According to DFT-LDA, cubic K₂Pb₂O₃ in I2₁3 has a formation energy of -1.50 eV/atom.